NaLuMgMoO6 [P2_1]; r2SCAN, at 0 K, by one route; Psp: 22.5 μC/cm2
Ba5Ga6O14 [Cmc2_1]; r2SCAN+rVV10, at 0 K, by one route; Psp: 1.1 μC/cm2
ordered Mg0.2Cd0.8Se [I-4]; r2SCAN+rVV10, at 0 K, by one route; Psp: 0 μC/cm2
ordered Mg0.8Cd0.2Se [Cmc2_1]; r2SCAN+rVV10, at 0 K, by one route; Psp: 50.4 μC/cm2